Computed values

Compound, Case, Theory, Remark, Peak cross-section of the O K-edge absorption (the only peak) [Mb]
a-InGaZnO4 obtained at a quenching rate of 3 K ps⁻¹, "mean spectrum of 32 random O atoms, defect-free, 1 eV broadening, energy scale calibrated to ZnO's measured peak", r²SCAN with a full core hole, not checked against measurements; a learned potential made the glass, 0.98